Simulation summary

Compound  Symmetry  Case  Functional  Remark  Result  experiment
TaWO$_{5}$  Pmma, No. 51  in the RuWO$_{5}$ lattice  PBE  -  calculated band-gap energy 0.0 eV  -
Sn$_{2}$HfGeN$_{4}$  Cm, No. 8  -  PBEsol  -  mean atomic volume 15 Å³/atom  -
Ti$_{2}$MnOs  Fm$\bar{3}$m, No. 225  at 3 gigapascals  PBEsol  -  magnetic moment per atom 0.1 μB per atom  -
NaFeO$_{2}$  C2/m, No. 12  biaxially strained by +0.5% in the (100) plane  LDA+U  -  maximum atom-resolved spin moment 4.147 μ_B  unstrained NaFeO2 (β, Pna21): ordered moment = 4.2 μB (for Fe, 290 K)
CdZnS2  P3m1  -1.5% biaxial strain in the (0001) plane  PBE  doubtful  static dielectric constant κ 10  -
Ni$_{3}$Cu$_{3}$Sn$_{2}$  Pm, No. 6  uniaxial [001] strain of -2%  PBE  -  lattice constant a 5.366 angstrom; unit cell dimension b 4.340 angstrom; lattice parameter c 5.301 angstrom; ρ$_{calc}$ 9.212 g/cc; avg. NN distance r$_{NN}$ 2.567 angstrom; shortest Sn–X distance (X in the first shell) 2.644 angstrom  -
R-Nb$_{2}$O$_{5}$  C2/m, No. 12  biaxially strained by +1% in the (001) plane  WC  doubtful: the result may owe much to the strain of another method's geometry  calculated band-gap energy 2.3 eV  Nb2O5 (phase not stated): band gap = 3.4 eV (n-type)
InAlO$_{3}$  R3, No. 146  +2.25% (0001) biaxial strain, out-of-plane dimension fixed  HSE06@PBE  -  calculated minimum vertical band gap 3.807 eV  -
θ-CuGa2  P4/mmm  -2.25% biaxial strain in the (001) plane, other dimensions held  vdW-DF-cx  -  calculated band-gap energy 0.0 eV  -
cubic SrSnO3  Pm-3m  -2% uniaxial strain along [001]  PET-MAD-S 1.6+D3(BJ) (machine-learned potential)  -  energy difference ΔE with respect to the unstrained lattice 5.327 meV/atom; σ (uniaxial, tension positive) -6.591 GPa  -
Ti$_{6}$CN$_{5}$  P2/m, No. 10  biaxially strained by +2.4% in the (001) plane  WC  -  DOS near E$_{F}$ (about ±0.4 eV) 0.393 states/eV per atom  -
Ag$_{5}$LiF$_{6}$  P$\bar{3}$m1, No. 164  -  r2SCAN  doubtful: it includes the strain energy of another functional's geometry  heat of formation -1.5 eV atom⁻¹  -
W$_{3}$TeO$_{12}$  Pmmm, No. 47  -  PBE  doubtful  direction-averaged hole mass m$_{h}$ (harmonic mean) 1.586 m0  -
WMo$_{3}$O$_{12}$  Pm, No. 6  -  HSE06@PBE  -  calculated band-gap energy 2.9 eV  -
AgAl  R$\bar{3}$m, No. 166  uniaxial [0001] strain of +1.6%  EAM (force field)  doubtful: it relaxed to a cell whose proportions differ from the given one's by over 8%  energy difference ΔE with respect to the unstrained lattice 1.230 meV/atom; σ (uniaxial, tension positive) 1.426 GPa  -
CsCu$_{2}$I$_{3}$  Cmcm, No. 63  -  PBEsol0  -  calculated band-gap energy 3.8 eV  -